| Compound | Case | Functional | Remark | Effective correlation energy U [eV] |
|---|---|---|---|---|
| +2 charge state of the peroxide created when holes self-trap in amorphous 5:1:3 In-Ga-Zn oxide | within a few Å of an O site at the valence band maximum, originally coordinated to one Zn (1.89 Å) and three In (2.07, 2.24, 2.24 Å) | HISS | a learned potential made the glass; not checked against measurements, and a related check on crystals missed; a single hole may be bound too weakly; one site in one model | -0.83 |